Calculated properties

compound & space group & functional & cell volume per atom [Å³ per atom] \\
\hline
InY4Ga3 & P4/mmm, tetragonal & r²SCAN & 23.7 \\